crystal  symmetry  case  expt.  method  K_0 [GPa]
hcp Al  P63/mmc  -  Al (Fm-3m): bulk modulus 70 GPa  WC  77
Li2MgCdSb2  P-4m2  on the lattice of Li2MgCdBi2  -  MACE-MPA-0+D3(BJ) (machine-learned potential)  29
Hf4C2AsSe  P-6m2  -  -  SevenNet-0 (machine-learned potential)  156
Ca2MgCo2  Immm  -  -  DFT-PBEsol  56
C17Fe5PtO16  P-1  -  -  rVV10  12
Zr2CuAl  P4/mmm  -  -  SevenNet-l3i5 (machine-learned potential)  103
Ni3Si  Pm-3m  -  -  hybrid DFT (HSE06)  235
NbIrSi  Pnma  on the lattice of ZrIrSi  -  DFT-PBEsol  184
CsNa2NbSe4  I-42m  -  -  DFT-PBEsol  19
MgZr7  Immm  -  -  MACE-MPA-0 (machine-learned potential)  80
Nb3CrAl2C2  P3m1  -  -  PET-OMat-S (machine-learned potential)  160
CaPbSn2O6  Fm-3m  -  -  SevenNet-l3i5 (machine-learned potential)  145